First-principles data

Formula, Symmetry, Case, Functional, Remark, Result
Co-Pd compound CoPd, -, "(10-10)-oriented film, thickness ≈ 9 Å, indexed as {211} in the underlying cubic cell", r2SCAN, -, vacuum work function 4.68 eV
tungsten molybdenum chromium nitride W2MoCrN4, "P-6m2, hexagonal", "(11-20) slab, 5.6 Å slab", r2SCAN, -, E_surf 2.29 J/m²
La-Au-Ag compound La4Au2Ag3, "P-3m1, trigonal", "neutral silver vacancy (V(Ag)) (11-fold site), 36-atom simulation cell", r2SCAN, -, density of states within about 0.4 eV of the Fermi energy 0.731 states/eV per atom
Bi2S2Se, Immm, "(010) surface, 5.5 Å film", N12-SX, -, electron affinity (EA) 3.61 eV
Cd4ZnSTe4, "Cm, monoclinic", "neutral zinc on the cadmium site (Zn(Cd)) (site 2 of 4), 30-atom simulation cell, with respect to the elemental phases", r2SCAN, -, E_form -0.01 eV
Ca2La3Sn3, P63/mcm, "neutral Sn vacancy, 32-atom cell, from the pure elements", PBEsol, -, E_form 2.90 eV
MnGa2SbO8, "Cmmm, orthorhombic", "neutral oxygen vacancy (V(O)) (next to 1 Ga, 1 Mn and 1 Sb), 24-atom simulation cell", HSE03, -, total magnetic moment per cell 6 μB; highest spin magnetic moment among all atomic sites 2.738 μB
Zn3Al2Se6, R3, -, r2SCAN+rVV10, -, theoretical max. energy gap near E_F 2.411 eV; theoretical E_gap (HOMO-LUMO) 2.411 eV
KNaGe2As2, "P3m1, trigonal", "(11-20) slab, 5.7 Å slab", PBEsol, -, ionization energy 3.39 eV
tungsten gallium aluminum germanide W3GaAl3Ge2, "C2, monoclinic", "(001) slab, 20.0 Å slab", r2SCAN, -, E_surf 2.06 J/m²
FePd7, Fm-3m, "neutral Fe vacancy, 32-atom cell", r2SCAN, -, density of states within about 0.4 eV of the Fermi energy 1.021 states/eV per atom; spin polarisation of the electronic states near the Fermi level -44.77 %; total magnetic moment per cell 21.88 μB; highest spin magnetic moment among all atomic sites 3.670 μB
chalcopyrite CuAlS2, -, "bismuth dopant on a copper site (Bi(Cu)), 1/8 substitution", r2SCAN+SOC, doubtful: it includes the strain energy of another functional's geometry, substitutional energy 3.43 eV
zirconium titanium boride ZrTiB4, "P6/mmm, hexagonal", "(11-20) slab, 4.6 Å slab", HSE06, -, theoretical bandgap 0.00 eV
In4AlPSb4, "Imm2, orthorhombic", "(010) slab, 11.2 Å slab", PBEsol, -, theoretical lowest direct band-gap energy E_dir 0.425 eV
Co-Ni-Cu-Al compound CoNiCuAl2, "P3m1, trigonal", "(11-20) slab, 3.9 Å slab", r2SCAN, -, density of states within about 0.2 eV of the Fermi energy 0.669 states/eV per atom
yttrium scandium nitride Y5ScN6, "C2/m, monoclinic", "lanthanum dopant on an yttrium site (La(Y)) (site 3 of 3), 1/15 substitution", OFR2, doubtful: it includes the strain energy of another functional's geometry, substitutional energy 1.45 eV
sodium indium selenide NaInSe2, "R-3m, rhombohedral", "(11-20) slab, 4.0 Å slab", LAK, doubtful: it includes the strain energy of another functional's geometry, E_surf 0.24 J/m²
CoAsO4, Pnc2, -, DD-RSH-CAM, -, theoretical max. energy gap near E_F 4.848 eV; theoretical E_gap (HOMO-LUMO) 4.848 eV
ScRh2PtB, P4/mmm, "neutral Rh-on-Pt antisite, 30-atom cell, from the pure elements", MACE-MPA-0 (machine-learned potential), -, E_form -0.01 eV
Zr-Fe-Al-Ni compound Zr6Fe3Al8Ni, "C2, monoclinic", small pair separation, PBEsol, not the ground state; doubtful, density of states within about 0.4 eV of the Fermi energy 0.898 states/eV per atom
hexagonal perovskite CsVCl3, -, -, PET-OMat-S+D3(BJ) (machine-learned potential), not the ground state, formation energy -1.78 eV/atom
silver bismuth antimonide Ag4BiSb, "F-43m, cubic", -, r2SCAN+SOC, -, density of states within about 0.4 eV of the Fermi energy 0.378 states/eV per atom
InGaAl8N4P6, "Cm, monoclinic", -, MACE-MPA-0 (machine-learned potential), -, bulk elastic modulus 95 GPa
strontium calcium telluride SrCaTe4, "P4/nbm, tetragonal", "(100) slab, 6.8 Å slab", PBEsol, -, ionization energy 5.25 eV
titanium fluoride TiF, -, "bromine dopant on a fluorine site (Br(F)) in a sheet, 1/18 substitution", MVS, -, vacuum work function 3.95 eV
Zr-Ti-Fe compound ZrTi3Fe4, "P4/mmm, tetragonal", "neutral titanium on the zirconium site (Ti(Zr)), 32-atom simulation cell", HSE06, doubtful, density of states within about 0.4 eV of the Fermi energy 0.154 states/eV per atom
Rh2CoAl, Fm-3m, "(110) surface, 6.3 Å film", rMS-RPBEl, -, vacuum work function 4.61 eV
aluminum indium selenide AlIn2Se3, "P1, triclinic", -, MACE-MPA-0+D3(BJ) (machine-learned potential), -, formation energy -0.56 eV/atom
GaAl2N3, C2/m, "(100) surface, 12.3 Å film", r2SCAN+D3(BJ), -, electron affinity (EA) 2.29 eV
niobium chromium telluride NbCrTe5, "P21/m, monoclinic", "(010) slab, 7.6 Å slab", HSE06, -, theoretical bandgap 0.00 eV
LaRu2SiAs, "I4mm, tetragonal", -, HISS, -, density of states within about 0.4 eV of the Fermi energy 0.307 states/eV per atom
potassium lead phosphide KPbP, "P63mc, hexagonal", "(11-20) slab, 6.2 Å slab", HSE06, -, E_surf 0.40 J/m²